DFT results

Compound; Case; Theory; Remark; -1/-2 CTL referenced to the 4H-SiC VBM [eV]; -1/-2 charge-transition level with respect to the 4H-SiC CBM, positive below it [eV]; -1/-2 CTL referenced to the VBM of amorphous SiO2 [eV]; Conduction band minimum of amorphous SiO2 minus the (-1/-2) charge transition level [eV]
Si vacancy (V_Si) near the interface of SiO2 with the polar basal faces of 4H-SiC; 1.3 Å from the SiO2/4H-SiC(000-1) interface (C face, interface 2), on the SiC side, site bonded to 4 C; DFT-HSE06; "one site in one model; one charge is only metastable; the defect moves or rebonds away from this site; this method missed its lab check"; 3.49; -0.36; 5.86; 1.61